Computed values

monoclinic YNiF5 (space group C2/c, no. 15) was studied in PBEsol+DMFT (remark: not the ground state), where its largest local d moment surviving at long times in the paramagnet equals 1.932 μ_B and its largest instantaneous d-electron local moment equals 1.949 μ_B.

A Mn atom occupying a Cr lattice site (MnCr) (12-fold site) in tetragonal Cr5P4 (space group I4/m, no. 87) (1 in 15) was studied in PBEsol+DMFT, where its largest local d moment surviving at long times in the paramagnet equals 1.561 μ_B and its largest instantaneous d-electron local moment equals 2.391 μ_B.

Within PBEsol+DMFT, a slab model of the (010) surface of CrPt5 (about 12 Å thick, with Au for the outermost Pt) is found to have a largest local d moment surviving at long times in the paramagnet of 3.808 μ_B and a largest instantaneous d-electron local moment of 3.988 μ_B.

rhombohedral Fe2Co3 (space group R-3m, no. 166) was studied in PBEsol+DMFT (remark: not the ground state), where its largest local d moment surviving at long times in the paramagnet equals 1.050 μ_B, its largest instantaneous d-electron local moment equals 2.079 μ_B and its mass enhancement m*/m equals 2.135.

the tetragonal SrRhGa(101) surface (space group P4/nmm, no. 129) (3.7 Å film) was studied in PBEsol+DMFT, where its largest local d moment surviving at long times in the paramagnet equals 0.017 μ_B, its largest instantaneous d-electron local moment equals 1.058 μ_B and its mass enhancement m*/m equals 1.039.

Within PBEsol+DMFT, a Fe atom occupying a Co lattice site (FeCo) (site 1 of 4) in hexagonal Co3Pd2 (space group P-6m2, no. 187) (16.7% Fe) is found to have a largest local d moment surviving at long times in the paramagnet of 2.415 μ_B and a largest instantaneous d-electron local moment of 2.713 μ_B.

Within PBEsol+DMFT, monoclinic MnAlB (space group C2/m, no. 12) is found to have a largest local d moment surviving at long times in the paramagnet of 0.198 μ_B, a largest instantaneous d-electron local moment of 1.868 μ_B and a mass enhancement m*/m of 1.352.

Within PBEsol+DMFT, Heusler MnCo2Si (space group Fm-3m) is found to have a largest local d moment surviving at long times in the paramagnet of 3.272 μ_B and a largest instantaneous d-electron local moment of 3.478 μ_B.